DFT results

crystal  case  method  remark  result
bare Ru(0001)  reaction HfI4 → HfI3* + I* at a full inhibitor layer of (dimethylamino)trimethylsilane (bound by SiMe3(NMe2) → SiC5H14N* + ½ H2; 1.9 per nm²), 1.57 nm² cell, gas at 10 Pa  transition-state theory on r2SCAN+rVV10  not checked against measurements; from a constrained structure, not a true saddle; other bonds change too; the inhibitors move aside, over an unknown barrier; the top may be a constrained point on the way into the layer; with estimated vibrations  base-10 logarithm of the reverse rate coefficient in s⁻¹ at 250 °C -18.2
bare TiN(100) surface  reaction [C6H6N]* + Ru(PhEt)(Et-chd) → [C6H6N]Ru(PhEt)* + Et-chd (Ru(PhEt)(Et-chd) = (1-ethyl-1,4-cyclohexadiene)(ethylbenzene)ruthenium) at a full inhibitor layer of aniline (bound by aniline → C6H6N* + ½ H2; 4.5 per nm²), less one molecule per cell,, cell footprint 1.78 nm², gas pressure set to 10 Pa  transition-state theory on rev-vdW-DF2//r2SCAN+rVV10  not checked against measurements; from a constrained structure, not a true saddle; with estimated vibrations  base-10 logarithm of the reverse rate coefficient in s⁻¹ at 250 °C 3.0; log10 of the reactive uptake coefficient at 250 °C -23.8
clean W(110)  reaction HfCp(OMe)3 → C8H13HfO3* + H* (by C-H scission; HfCp(OMe)3 = (cyclopentadienyl)trimethoxohafnium) at a full inhibitor layer of acetylacetone (enol) (bound by Hacac → C5H7O2* + ½ H2; 2.7 per nm²), less one molecule per cell,, cell footprint 1.48 nm², gas pressure set to 10 Pa  transition-state theory on r2SCAN+rVV10  not checked against measurements; from a constrained structure, not a true saddle; other bonds change too; with estimated vibrations  base-10 logarithm of the reverse rate coefficient in s⁻¹ at 250 °C -7.1
amorphous SiO2 film surface with an areal OH density of 4.1/nm²  reaction C5H13O2Si* + H2 → C5H14O2Si + H* at a full inhibitor layer of trimethoxy(propyl)silane (bound by Si(nPr)(OMe)3 + H* → SiC5H13O2* + CH4O; 2.8 per nm²), cell footprint 1.45 nm², gas pressure set to 10 Pa  transition-state theory on optB88-vdW//r2SCAN+rVV10  r2SCAN+rVV10 missed its lab check on layers' densities and losses; one patch of a glass that a learned potential made; the slab has a lower form  base-10 logarithm of the reverse rate coefficient in s⁻¹ at 250 °C 3.2; log10 of the reactive uptake coefficient at 250 °C -28.5
β-Si3N4(0001) with 6.0 OH/nm² and 6.0 NH/nm²  reaction O-H* + Hf(NMe2)4 → O-Hf(NMe2)3* + HNMe2 (Hf(NMe2)4 = tetrakis(dimethylamido)hafnium), cell footprint 1.50 nm², gas pressure set to 10 Pa  transition-state theory on HSE06-D3(BJ)//r2SCAN+rVV10  r2SCAN+rVV10 missed its lab check on sticking probabilities; a lower path may exist; the slab has a lower form  base-10 logarithm of the reverse rate coefficient in s⁻¹ at 250 °C 7.6; log10 of the reactive uptake coefficient at 250 °C 0.0
clean Cu(111)  reaction Hf(NMe2)4 → C8H23HfN4* + H* (by C-H scission; Hf(NMe2)4 = tetrakis(dimethylamido)hafnium) at a full inhibitor layer of 1,3-dimethylimidazol-2-ylidene (bound by IMe → C5H7N2* + ½ H2; 3.4 per nm²), cell footprint 1.48 nm², gas pressure set to 10 Pa  transition-state theory on r2SCAN+rVV10  not checked against measurements; a product has no bond to the surface, and might desorb; its electronic state is in doubt; the inhibitors move aside, over an unknown barrier; with estimated vibrations  base-10 logarithm of the reverse rate coefficient in s⁻¹ at 250 °C 6.7
amorphous HfO2 film surface with an areal OH density of 6.7/nm²  reaction O-H* + HfCl4 → O-HfCl3* + HCl at a full inhibitor layer of bis(dimethylamino)dimethylsilane (bound by SiMe2(NMe2)2 + H* → SiC4H12N* + C2H7N; 1.7 per nm²), cell footprint 1.19 nm², gas pressure set to 10 Pa  transition-state theory on rev-vdW-DF2//r2SCAN+rVV10  not checked against measurements; one patch of a glass that a learned potential made; other bonds change too; with estimated vibrations  base-10 logarithm of the reverse rate coefficient in s⁻¹ at 250 °C -3.8; activation energy from the local Arrhenius slope for gaseous product desorption at 250 °C 0.29 eV; log10 of the desorption rate constant of the gaseous product in s⁻¹ at 250 °C 11.4
clean Mo(110)  reaction Ta(NMe2)5 → TaC8H23N4* + C2H6N* + H* (in which further bonds part too; Ta(NMe2)5 = pentakis(dimethylamido)tantalum), cell footprint 1.12 nm², gas pressure set to 10 Pa  transition-state theory on optB88-vdW//r2SCAN+rVV10  r2SCAN+rVV10 missed its lab check on sticking probabilities; a lower path may exist; other bonds change too  base-10 logarithm of the reverse rate coefficient in s⁻¹ at 250 °C -9.8; log10 of the reactive uptake coefficient at 250 °C 0.0
amorphous Al2O3 film surface with an areal OH density of 7.2/nm²  reaction acetone → acetone* (bound by its C and its O), cell footprint 1.11 nm², gas pressure set to 10 Pa  transition-state theory on HSE06-D3(BJ)//r2SCAN+rVV10  r2SCAN+rVV10 missed its lab check on sticking probabilities; a lower path may exist; one patch of a glass that a learned potential made; the slab has a lower form  base-10 logarithm of the reverse rate coefficient in s⁻¹ at 250 °C 5.7
AlN(0001) slab in which three of every four top aluminum atoms carry NH2 and the fourth carries NH3  reaction N-H* + MoF6 → N-MoF5* + HF, cell footprint 1.00 nm², gas pressure set to 10 Pa  transition-state theory on r2SCAN+rVV10  this method missed its lab check on sticking probabilities; a lower path may exist; a proton moves first, over the path's highest saddle; other bonds change too; the polar slab has an unscreened field  base-10 logarithm of the reverse rate coefficient in s⁻¹ at 250 °C 5.3; log10 of the reactive uptake coefficient at 250 °C -4.5